{"formula": "gaseous SiMe3(NMe2)", "case": "name: (dimethylamino)trimethylsilane (DMATMS)", "xc": "binary-encounter-Bethe (BEB) theory on G0W0 levels//ωB97X-D3(BJ)", "remark": "not checked against measurements", "rate coefficient for ionization by electron impact (Maxwell–Boltzmann distribution, k_BT_e = 2 eV) [m³/s]": 5.5e-16, "rate coefficient for ionization by electron impact (Maxwell–Boltzmann distribution, k_BT_e = 3 eV) [m³/s]": 4.3e-15, "rate coefficient for ionization by electron impact (Maxwell–Boltzmann distribution, k_BT_e = 5 eV) [m³/s]": 2.9e-14, "rate coefficient for ionization by electron impact (Maxwell–Boltzmann distribution, k_BT_e = 10 eV) [m³/s]": 1.5e-13}